{"compound": "hydroxylated (-111) surface of monoclinic HfO2 with 2.3 terminal and 2.3 bridging OH groups per nm²", "system": "N atom (in C2H7N, which has no bond to the surface; bonded to H and 2 C; donating an H bond to O) of reacted Zr(NMe2)4 (split into C6H18N3Zr (on Hf and O) and C2H7N (with H from the slab, with no bond to the surface)), coverage 0.76 × 10¹⁴ cm⁻²", "method": "r2SCAN ΔSCF on r2SCAN+rVV10 geometries", "remark": "not checked against measurements; other products may be lower", "ΔBE(N 1s) relative to N bound to 2 C and Zr in Zr(NMe2)4(g) [eV]": 0.97, "initial-state component of the N 1s chemical shift with respect to nitrogen bonded to 2 C and one Zr in gaseous tetrakis(dimethylamino)zirconium [eV]": 1.00, "final-state (screening) part of the N 1s shift (relative to N bonded to 2 C and Zr in gaseous Zr(NMe2)4) [eV]": -0.03}
{"compound": "fluorinated silicate glass (SiOF) containing 7 at.% F (Si36F8O68 cell)", "system": "reaction Si-F + H2O → Si-OH + HF of one molecule with one Si-F bond, evaluated at one typical 1.58 Å bond, with the attacked Si centre forming one Si–F bond (1.58 Å) and three Si–O bonds (1.60, 1.62, 1.62 Å), and the displaced F linked to 1 Si", "method": "rev-vdW-DF2 on r2SCAN+rVV10 geometries", "remark": "not checked against measurements; the glass is a bond-switching model", "energy of the molecular precursor state relative to the gas-phase molecule plus the empty glass [eV]": -0.39}
{"compound": "monoclinic Pd6P", "space_group": "P21/c, #14", "method": "rev-vdW-DF2", "remark": "not checked against measurements; counts from a falsely ferromagnetic state of an element", "formation energy from the elements (from solid Pd and black phosphorus) [eV atom⁻¹]": -0.3}
{"compound": "tetragonal stannous oxide", "system": "H interstitial defect complexed with a H interstitial defect, charge +2, atom: O with 1 H at 0.99 Å, 3 Sn at 2.21 to 2.72 Å and 1 O at 2.72 Å, 1.0 Å from the defect", "method": "PBEsol ΔSCF on r2SCAN geometries", "remark": "such values missed their lab check", "O 1s binding energy shift with respect to the pristine bulk [eV]": 1.73}
{"compound": "α-quartz silicon dioxide", "space_group": "P3221, #154", "system": "N interstitial defect, charge 0, spin 1/2, about C1 symmetry, nucleus: Si with 3 O at 1.60 Å and 1 N at 1.74 Å, 2.56 Å from the atom with the most spin", "method": "r2SCAN on HSE06 geometries", "remark": "the isotropic part lacks core polarization", "²⁹Si isotropic hyperfine coupling constant [MHz]": 23.7, "anisotropic part b of the silicon-29 hyperfine interaction (where A∥ = a + 2b) [MHz]": 0.79}
{"compound": "bare Mo(110) surface", "system": "MoOF4 adsorbed on a full inhibitor layer of (dimethylamino)trimethylsilane (bound by SiMe3(NMe2) → SiC5H14N* + ½ H2; 2.0 per nm²), slab cell with a surface area of 1.54 nm²", "method": "transition-state theory on rev-vdW-DF2//r2SCAN+rVV10", "remark": "not checked against measurements; the inhibitors move aside, over an unknown barrier; with estimated vibrations", "activation energy for molecular desorption from the Arrhenius equation at 400 °C [eV]": 2.84, "decadic logarithm of the molecular desorption rate constant in s⁻¹ at 250 °C": -10.2, "decadic logarithm of the molecular desorption rate constant in s⁻¹ at 400 °C": -4.1, "decadic logarithm of the molecular desorption rate constant in s⁻¹ at 550 °C": -0.2}
{"compound": "H-terminated Ge(001)-(2×1) except at the reaction site", "system": "reaction C2H2(g) → C2H2* (addition to dangling bonds; one C atom bonds to each site) at the two atoms of one dimer (bare Ge and bare Ge), lateral cell area of 2.56 nm²", "method": "HSE06-D3(BJ)//r2SCAN+rVV10", "remark": "r2SCAN+rVV10 missed its lab check on barriers", "activation energy from the adsorbed state [eV]": 0.28, "apparent barrier referenced to separated reactants [eV]": -0.25, "reverse barrier [eV]": 1.95}
{"compound": "B(CF3)2 → B(CF3) + CF3 (gas phase)", "method": "B2GP-PLYP-D3(BJ)//ωB97X-D3(BJ)", "remark": "not checked against measurements", "energy required to break the bond at T = 0 K [eV]": 3.31}
{"compound": "SiHMe3 adsorbed on bare β-Ga2O3(010)", "system": "0.73 intact molecules per nm²", "method": "r2SCAN+rVV10", "remark": "the surface is metastable, as it has a lower form; at best metastable, as a reacted form is lower in r2SCAN+rVV10", "adsorption-induced deformation energy of the surface [eV]": 0.18, "adsorbate strain energy (distortion/interaction analysis) [eV]": 0.16, "E_int between the deformed adsorbate and surface [eV]": -1.51, "ΔEc,nl on adsorption (nonlocal dispersion term) [eV]": -0.34}
{"compound": "zinc-blende carborundum", "system": "C self-interstitial, 3C polytype, charge 0, spin 1, about D2d symmetry, nucleus: C with 1 C at 1.37 Å and 2 Si at 1.78 Å, part of the defect and with the most spin, mean of 2 alike", "method": "DD-PBE0 on HSE06 geometries", "¹³C isotropic hyperfine parameter a_iso [MHz]": 15.9, "b(¹³C) (where A∥ = a + 2b) [MHz]": 26.8, "atomic spin population (Voronoi partitioning) [electrons]": 0.675}
{"compound": "hexagonal niobium(II) sulfide", "space_group": "P-6m2, #187", "system": "(11-20) surface orientation, in-plane transport direction orthogonal to [0001], no grain boundaries, purely diffuse surface scattering", "method": "r2SCAN + a Boltzmann size-effect model", "remark": "not checked against measurements; its bulk resistivity comes from a calculation that missed its lab check", "resistivity at 295 K for a film thickness of 5 nm [μΩ·cm]": 31.9, "resistivity at 295 K for a film thickness of 10 nm [μΩ·cm]": 27.3, "resistivity at 295 K for a film thickness of 20 nm [μΩ·cm]": 25.1}
{"compound": "bare Pt(111) surface", "system": "reaction [C6H15O3Si]* + Ru(tmm)(CO)3 → [C6H15O3Si]Ru(tmm)(CO)2* + CO (Ru(tmm)(CO)3 = tricarbonyl(trimethylenemethane)ruthenium) at a full inhibitor layer of trimethoxy(propyl)silane (bound by Si(nPr)(OMe)3 → SiC6H15O3* + ½ H2; 1.8 per nm²), at a gas pressure of 10 Pa, in a 1.67 nm² simulation cell", "method": "transition-state theory on r2SCAN+rVV10", "remark": "not checked against measurements; an unconfirmed saddle; with estimated vibrations", "log10 of the net rate per site in s⁻¹ at 150 °C, ignoring competing reactions": -17.3, "log10 of the net rate per site in s⁻¹ at 250 °C, ignoring competing reactions": -14.4, "log10 of the net rate per site in s⁻¹ at 350 °C, ignoring competing reactions": -12.4}
{"compound": "breakdown of CH2C(O)O already adsorbed on nickel (111) into CH2* and CO2*", "method": "r2SCAN+rVV10//rev-vdW-DF2", "remark": "not checked against measurements", "reaction energy at infinite separation of the adsorbed species [eV]": 0.60}
{"compound": "an adlayer of atomic B on Cu(111)", "system": "0.9 nm² cell", "method": "rev-vdW-DF2", "remark": "lies above a mixture of thinner and denser layers in rev-vdW-DF2", "work function at a coverage of 11.1 per nm² [eV]": 5.21, "Bader net charge per adsorbed species (mean) at 11.1/nm² [e]": -0.08, "work function at a coverage of 13.3 per nm² [eV]": 5.10, "Bader net charge per adsorbed species (mean) at 13.3/nm² [e]": -0.07, "work function at a coverage of 15.5 per nm² [eV]": 4.99, "Bader net charge per adsorbed species (mean) at 15.5/nm² [e]": -0.07}
{"compound": "homogeneous gas reaction in which Nb(CH3)3Cl2 and AlH3 swap ligands to yield NbH(CH3)3Cl and AlH2Cl", "method": "collision-limit rate theory on ωB97M-V//ωB97X-D3(BJ)", "remark": "not checked against measurements; no saddle was found, and the real rate may be far lower", "upper limit to log₁₀ k at 100 °C (high-pressure limit, k in cm³ molecule⁻¹ s⁻¹)": -9.4, "upper limit to log₁₀ k at 200 °C (high-pressure limit, k in cm³ molecule⁻¹ s⁻¹)": -9.3, "upper limit to log₁₀ k at 300 °C (high-pressure limit, k in cm³ molecule⁻¹ s⁻¹)": -9.3, "upper limit to log₁₀ k at 400 °C (high-pressure limit, k in cm³ molecule⁻¹ s⁻¹)": -9.2}
{"compound": "wurtzite GaN co-doped with Zn (4.17% of cation sites) and Si (4.17% of cation sites)", "system": "σ = 0, Ga44Zn2Si2N48 SQS (one configuration), homogeneous P reversal, wurtzite → h-BN-like → inverted wurtzite", "method": "r2SCAN+rVV10", "volume per cation site at the transition state [Å^3]": 22.03, "c/a ratio at the transition state": 1.424, "calculated band gap (at the transition state) [eV]": 1.9}
{"compound": "cyclo[CH(O)CH2CH2CHCHCH2CH2CH](ads) + O(ads) → cyclo[CCH2CH2CHCH(O)CH2CH2CH](ads) + OH(ads) on Ir(211)", "method": "harmonic transition-state theory on r2SCAN+rVV10//rev-vdW-DF2", "remark": "the same calculation in rev-vdW-DF2 missed its lab check on barriers; a lower path, on which other bonds change too, may exist", "log10 of the forward rate constant in site⁻¹ s⁻¹ at 200 °C and unit coverages": -5.0, "log10 of the forward rate constant in site⁻¹ s⁻¹ at 300 °C and unit coverages": -1.7, "log10 of the forward rate constant in site⁻¹ s⁻¹ at 400 °C and unit coverages": 0.7, "log₁₀(k_−1/s⁻¹), reverse step, per site with θ = 1 for each reacting adsorbate, T = 300 °C": -6.2}
{"compound": "fragmentation of gaseous Ru(CO)2(PF3) into Ru(CO)2 and PF3⁻ upon electron capture", "method": "ωB97M-V//ωB97X-D3(BJ)", "remark": "not checked against measurements", "thermodynamic energy threshold E_thr at 0 K [eV]": 1.90}
{"compound": "orthorhombic iridium monosilicide", "space_group": "Pnma, #62", "system": "random substitution of silicon by iridium, c = 3.0/100 per lattice site, or 6% relative to Si sites only", "method": "LDA on PBEsol geometries", "remark": "a cell changed shape, which a film might not allow", "g(EF), electronic density of states per atom at the Fermi level [states/(eV atom)]": 0.39}
{"compound": "Al on W's site in a stack of orthorhombic Hf0.5Zr0.5O2 between W(001) electrodes with 6.0 more O per nm²", "system": "in the electrode's outer plane at interface 1, at a site bonded to 2 O + 6 W, 7.5×10¹³ per cm²", "method": "hybrid DFT (HSE06)", "remark": "one site in one model; far spins add noise; a hybrid's energy for a metal is a doubtful reference; not checked against measurements", "formation energy at the electrode's Fermi level (against fcc Al and bcc W) [eV]": -1.37}
{"compound": "gaseous dichlorodioxomolybdenum (MoO2Cl2)", "system": "Mo atom (bonded to 2 O and 2 Cl), isolated molecular species", "method": "PBEsol ΔSCF on r2SCAN+rVV10 geometries", "remark": "its lab check passed, but lacked some of these elements; its calibration, in a metal, may not carry over; functionals disagree widely; less sure for a transition metal in a compound", "Mo 3d5/2 BE (vs. E_vac, one-point calibration to experiment) [eV]": 239.14}
{"compound": "a-Si2N2O surface (1.7 NH2 nm⁻², 3.4 OH nm⁻², 3.4 NH nm⁻²)", "system": "band of the bend of OH bonded to Si (mixed with the antisymmetric Si-N stretch of NH bonded to two Si; the 2nd highest in wavenumber of 3 such; one mode per cell), A_cell = 1.2 nm²", "method": "rev-vdW-DF2", "remark": "not checked against measurements; one small patch, and a learned potential made the glass", "surface-normal component of the infrared intensity per cell [km/mol]": 0.0}
{"compound": "five-coordinate site of α-AlF3(01-12)", "system": "reaction AlCl3* → Al vacancy + AlCl3(g) at a top Al atom (originally bonded to 5 F), A = 1.92 nm² per surface cell", "method": "r2SCAN+rVV10", "remark": "not checked against measurements; a state may be metastable", "E_des of the etch product [eV]": 3.10}
{"compound": "BCl on Rh(211)", "method": "RPBE//rev-vdW-DF2", "remark": "the same calculation in rev-vdW-DF2 missed its lab check", "E_form (ref. BH3(g), HCl(g), H2(g)) [eV]": -2.43}
{"compound": "h-BN", "space_group": "P63/mmc", "system": "C on N's site", "method": "r2SCAN+rVV10 with HSE06 band edges", "remark": "the host's gap may be too narrow; this method missed its lab check", "(−/0) CTL above the VBM [eV]": 2.56, "(−/0) CTL below the CBM [eV]": 2.96}
{"compound": "amorphous InGaZnO4 with an amorphous SiO2 overlayer (model #2)", "system": "O atom (bonded to 2 Si at 1.67 to 1.71 Å and 1 Zn at 2.21 Å; 0.5 Å into the amorphous SiO2 from the interface) in a stack", "method": "r2SCAN ΔSCF on HSE06 geometries", "remark": "atoms' shifts narrowly missed their lab check; one small model of the interface; includes this model's interface dipole", "ΔBE(O 1s) vs. the amorphous InGaZnO4 interior mean [eV]": 2.23}
{"compound": "HfO2:Ti (Pca2₁, Ti on 18.8% of cation sites)", "system": "fully relaxed, single Hf26Ti6O64 SQS", "method": "DFT (PBEsol)", "remark": "not checked against measurements; uncertain, as one strain is very soft", "arithmetic mean of the Voigt and Reuss bulk moduli [GPa]": 171, "modulus of rigidity (Hill average) [GPa]": 100}
{"compound": "monoclinic hafnium zirconate", "space_group": "Pc, #7", "system": "As interstitial defect, ordered alloy, at the energy minimum of the migration path", "method": "DFT (PBEsol)", "remark": "a rival form or path lies close; not checked against measurements", "lowest diagonal component of the elastic dipole tensor in its principal axes, for charge state -1 and a Fermi level at the valence band edge (positive if it swells the crystal) [eV]": 20.4, "middle eigenvalue of the elastic dipole tensor, charge state -1, EF at the valence band maximum (positive for lattice expansion) [eV]": 32.5, "P1 in the -1 charge state for EF = Ev (elastic dipole principal values ordered P1 ≥ P2 ≥ P3, positive for dilatation of the crystal) [eV]": 36.1}
{"compound": "surface reaction CH3CH2C(O)CHCCHC(ads) + O(ads) → CH3CHC(O)CHCCHC(ads) + OH(ads) on Ru(0001)", "method": "rev-vdW-DF2", "remark": "this method missed its lab check; the barrier may be too low, as DFT didn't follow the whole path", "reaction barrier referenced to the separately adsorbed reactants [eV]": 1.25}
{"compound": "vapor-phase abstraction reaction of RuCl4 with hydrogen atoms producing RuCl3 and HCl", "method": "transition-state theory with Eckart tunneling on ωB97M-V//ωB97X-D3(BJ)", "remark": "not checked against measurements; in ωB97M-V at 300 °C it's limited by collisions, so only an upper bound; a ground state's spin is unsure; needs a change of spin, so may be far slower; a far lower saddle may exist; overstated, as the saddle lies below the reactants", "log10 of the reaction probability per collision (100 °C, quartet path, high-pressure limit)": 0.0, "log10 of the reaction probability per collision (200 °C, quartet path, high-pressure limit)": 0.0, "log10 of the reaction probability per collision (300 °C, quartet path, high-pressure limit)": 0.0, "log10 of the reaction probability per collision (400 °C, quartet path, high-pressure limit)": 0.0}
{"compound": "free-standing (111) slab of polar orthorhombic (Pca21) ZrO2 with 5 cation layers", "system": "polar direction [001], 1×2 periodicity, adsorbed F⁻ (positive face) and F substituting for lattice O (negative face), each at 1 per 92 Å² cell", "method": "r2SCAN on r2SCAN+rVV10 geometries", "remark": "not checked against measurements; includes the effect of the field from its faces' net charge", "surface excess energy per unit area, averaged over the top and bottom surfaces and referenced to the crystal and free HF and H2O at 0 K [J/m²]": 1.032, "E_form referenced to monoclinic P21/c bulk and free molecular HF and H2O at 0 K [meV per cation]": 344.8, "formation energy per surface charge pair from the bare film and HF, with H2O as byproduct (negative values are favorable) [eV]": -3.612}
{"compound": "amorphous In-Ga-Zn-O (In:Ga:Zn = 5:1:6)", "system": "Zn atom (neighbours O at 1.94, 1.95, 1.96 and 2.21 Å; H at 1.78 Å; nearest metal Zn at 2.96 Å; 1.78 Å from the defect) at interstitial H (charge 0; as H on metal; nearest metals Zn at 1.8 Å, Zn at 1.8 Å, In at 2.1 Å, Zn at 2.9 Å and In at 3.5 Å)", "method": "LAK on r2SCAN geometries", "remark": "a learned potential made the glass; the structure isn't a minimum in HSE06; this form is never the stable one in HSE06", "s-orbital spin population in the atom's PAW sphere [electrons]": -0.006, "l = 1 projected spin population in the atom's PAW augmentation sphere [electrons]": 0.002, "d-projected spin population within the atomic PAW sphere [electrons]": 0.050}